Relaxed structures from a DFT study of Mg at the (11-21)[1-100] symmetric tilt grain boundary in hcp Ru

They can include metastable forms and reference structures, such as a clean host or a free molecule. Learned potentials proposed many of the starting structures, and made any amorphous part.

A bicrystal and its third vector (MgRu159), relaxed in r2SCAN:
160
Lattice="9.3673 0 -0.0057 -4.6836 8.9433 0.0043 -0.0156 0.0043 25.8955" pbc="T T T"
Ru 2.423 2.54 0.047
Ru 0.081 7.013 0.049
Ru 4.766 7.012 0.049
Ru 7.112 2.54 0.052
Ru 1.004 0.478 0.724
Ru 5.688 0.479 0.724
Ru -1.339 4.95 0.723
Ru 3.345 4.95 0.723
Ru 0.157 2.943 1.302
Ru 4.843 2.945 1.3
Ru -2.185 7.412 1.302
Ru 2.5 7.414 1.303
Ru 3.357 0.901 1.952
Ru 8.042 0.9 1.954
Ru 1.015 5.373 1.953
Ru 5.699 5.372 1.953
Ru 2.521 3.328 2.608
Ru 7.205 3.328 2.607
Ru 0.18 7.803 2.61
Ru 4.862 7.801 2.609
Ru 0.972 1.314 3.245
Ru 5.655 1.317 3.242
Ru -1.368 5.788 3.241
Ru 3.313 5.787 3.241
Ru 0.195 3.759 3.89
Ru 4.877 3.761 3.891
Ru -2.148 8.232 3.889
Ru 2.535 8.229 3.891
Ru 3.315 1.727 4.542
Ru 8.001 1.73 4.541
Ru 0.975 6.199 4.543
Ru 5.66 6.2 4.544
Ru -2.149 4.17 5.195
Ru 2.534 4.169 5.189
Ru -4.492 8.643 5.191
Ru 0.193 8.642 5.188
Ru 0.976 2.138 5.828
Ru 5.663 2.134 5.83
Ru -1.366 6.612 5.832
Ru 3.321 6.612 5.829
Ru 2.533 0.106 6.482
Ru 7.216 0.106 6.461
Ru 0.192 4.57 6.467
Ru 4.874 4.572 6.463
Ru 3.321 2.547 7.11
Ru 8.001 2.543 7.112
Ru 0.979 7.002 7.107
Ru 5.657 7.013 7.102
Ru 4.877 0.509 7.748
Ru 0.193 0.513 7.754
Ru -2.148 4.974 7.757
Ru 2.536 4.985 7.758
Ru 0.978 2.944 8.416
Ru 5.654 2.957 8.4
Ru -1.368 7.416 8.405
Ru 3.311 7.421 8.415
Ru 2.537 0.915 9.027
Ru 0.191 5.4 9.04
Ru 4.882 5.411 9.048
Ru 7.204 0.922 9.078
Ru -1.342 3.382 9.698
Ru 3.342 3.408 9.699
Ru 0.986 7.84 9.681
Ru -3.692 7.858 9.68
Ru 0.142 1.322 10.318
Ru 4.867 1.311 10.308
Ru -2.197 5.802 10.346
Ru 2.504 5.79 10.37
Ru 0.965 3.814 10.941
Ru 5.669 3.747 10.975
Ru -1.352 8.205 11.033
Ru 3.339 8.234 11.004
Ru 7.177 1.765 11.584
Ru 0.153 6.237 11.575
Ru 4.854 6.255 11.556
Mg 2.429 1.787 11.66
Ru -3.632 8.601 12.247
Ru 1.073 8.633 12.24
Ru -1.236 4.17 12.285
Ru 3.518 4.24 12.318
Ru -0.157 1.918 13.035
Ru 4.643 1.932 12.957
Ru -2.437 6.403 13
Ru 2.202 6.418 13.024
Ru 1.301 3.976 13.62
Ru 5.969 4.017 13.654
Ru -1.059 8.5 13.664
Ru 3.636 8.467 13.686
Ru -0.177 6.008 14.25
Ru 2.136 1.533 14.307
Ru 6.836 1.543 14.253
Ru 4.489 5.999 14.256
Ru -1.024 3.581 14.918
Ru 3.645 3.568 14.895
Ru -3.388 8.04 14.903
Ru 1.295 8.048 14.914
Ru 2.128 5.614 15.547
Ru -0.209 1.142 15.567
Ru 4.471 1.147 15.558
Ru -2.555 5.618 15.558
Ru 1.33 3.177 16.2
Ru 6.021 3.161 16.187
Ru -1.006 7.635 16.19
Ru 3.675 7.631 16.195
Ru 2.115 0.723 16.836
Ru 6.796 0.723 16.849
Ru -0.226 5.189 16.843
Ru 4.457 5.183 16.836
Ru -1.01 2.749 17.497
Ru 3.679 2.75 17.497
Ru -3.35 7.22 17.494
Ru 1.335 7.22 17.491
Ru 4.458 0.305 18.137
Ru 9.14 0.307 18.139
Ru 2.118 4.779 18.143
Ru 6.798 4.78 18.136
Ru 1.333 2.339 18.782
Ru 6.015 2.341 18.783
Ru -1.012 6.813 18.78
Ru 3.673 6.81 18.783
Ru -0.223 4.377 19.417
Ru 4.461 4.374 19.416
Ru -2.566 8.845 19.426
Ru 2.119 8.846 19.422
Ru -1.008 1.938 20.06
Ru 3.674 1.936 20.056
Ru -3.351 6.408 20.057
Ru 1.333 6.408 20.06
Ru 2.115 3.967 20.706
Ru 6.8 3.967 20.706
Ru -0.226 8.439 20.704
Ru 4.458 8.438 20.705
Ru 1.335 1.527 21.36
Ru 6.019 1.524 21.359
Ru -1.006 5.999 21.358
Ru 3.677 5.998 21.359
Ru -0.23 3.552 22.007
Ru 4.456 3.552 22.006
Ru -2.571 8.023 22.005
Ru 2.114 8.025 22.008
Ru 3.662 1.096 22.639
Ru 8.344 1.096 22.641
Ru 1.319 5.567 22.641
Ru 6.003 5.567 22.641
Ru 2.158 3.139 23.295
Ru 6.84 3.141 23.294
Ru -0.185 7.611 23.295
Ru 4.499 7.61 23.296
Ru 1.299 0.708 23.944
Ru 5.983 0.71 23.945
Ru -1.043 5.181 23.945
Ru 3.64 5.181 23.944
Ru -0.194 2.719 24.525
Ru 4.486 2.718 24.522
Ru -2.534 7.19 24.527
Ru 2.147 7.189 24.526
Ru 3.564 0.312 25.199
Ru 8.247 0.311 25.198
Ru 1.222 4.784 25.198
Ru 5.905 4.782 25.199

A bicrystal and its third vector (MgRu79), relaxed in r2SCAN:
80
Lattice="7.0255 -4.4716 -0.0051 2.3418 4.4716 -0.0056 -0.0296 -0.0169 25.9026" pbc="T T T"
Ru 2.412 2.537 0.043
Ru 4.76 -1.933 0.054
Ru 1.003 0.466 0.728
Ru 5.689 0.468 0.728
Ru 2.5 -1.541 1.309
Ru 7.182 -1.542 1.302
Ru 5.699 -3.581 1.96
Ru 3.356 0.893 1.952
Ru 4.862 -1.153 2.618
Ru 2.519 3.318 2.613
Ru 0.973 1.303 3.246
Ru 5.656 1.306 3.244
Ru 2.534 -0.722 3.896
Ru 7.219 -0.724 3.887
Ru 5.659 -2.755 4.548
Ru 3.316 1.715 4.545
Ru 4.878 -0.314 5.196
Ru 2.532 4.159 5.189
Ru 8.002 -2.342 5.825
Ru 5.66 2.126 5.831
Ru 2.533 0.094 6.483
Ru 7.218 0.091 6.464
Ru 5.665 -1.95 7.12
Ru 3.319 2.538 7.109
Ru 7.219 -3.966 7.753
Ru 4.877 0.493 7.755
Ru 3.311 -1.532 8.407
Ru 8.001 -1.539 8.425
Ru 2.543 0.913 9.023
Ru 7.202 0.919 9.063
Ru 5.681 -1.118 9.689
Ru 3.342 3.404 9.691
Ru 7.183 -3.176 10.344
Ru 4.861 1.294 10.31
Ru 3.306 -0.774 11.011
Ru 7.982 -0.669 10.95
Ru 4.821 -2.718 11.597
Mg 2.454 1.807 11.652
Ru 1.151 -0.26 12.331
Ru 5.769 -0.327 12.266
Ru 4.644 1.911 12.963
Ru 6.831 -2.561 13.05
Ru 8.3 -0.522 13.636
Ru 3.592 -0.452 13.659
Ru 2.113 1.5 14.303
Ru 6.823 1.523 14.262
Ru 5.98 -0.916 14.927
Ru 3.623 3.539 14.898
Ru 6.788 -3.359 15.557
Ru 4.446 1.121 15.564
Ru 3.658 -1.334 16.2
Ru 8.331 -1.327 16.201
Ru 2.094 0.692 16.838
Ru 6.775 0.699 16.857
Ru 5.994 -1.747 17.496
Ru 3.655 2.727 17.505
Ru 6.777 -4.189 18.147
Ru 4.434 0.285 18.145
Ru 3.651 -2.152 18.795
Ru 1.31 2.314 18.789
Ru 2.096 -0.121 19.427
Ru 6.78 -0.119 19.426
Ru 5.994 -2.557 20.063
Ru 3.651 1.912 20.062
Ru 4.436 -0.527 20.718
Ru 2.093 3.944 20.712
Ru 1.312 1.503 21.368
Ru 5.997 1.503 21.366
Ru 2.09 -0.943 22.018
Ru 6.773 -0.941 22.011
Ru 3.64 1.073 22.648
Ru 5.982 -3.4 22.655
Ru 4.473 -1.356 23.307
Ru 2.133 3.113 23.303
Ru 1.275 0.685 23.956
Ru 5.959 0.686 23.957
Ru 6.805 -1.778 24.531
Ru 4.462 2.695 24.536
Ru 3.549 0.28 25.201
Ru 8.23 0.28 25.201
